{"formula": "hexagonal Mg-Pb compound MgPb3", "sg": "P-6m2, no. 187", "xc": "PET-OMat-S (machine-learned potential)", "C44 [GPa]": 2.76, "Poisson's ratio from the Hill-averaged bulk and shear moduli": 0.443, "longitudinal sound velocity vl (polycrystalline) [km/s]": 2.277, "S-wave velocity of the polycrystalline material [km/s]": 0.728, "Debye temperature (elastic) [K]": 79.54}